Simulation summary

r²SCAN predicts that Al3N2As (space group P3m1) has a crystal density of 3.721 g/cm3, a mean nearest-neighbour distance of 1.979 Å, a lattice parameter a of 3.317 Å, a unit-cell parameter c of 8.612 Å and an average first-shell bond length around the Al site of 1.966 Å.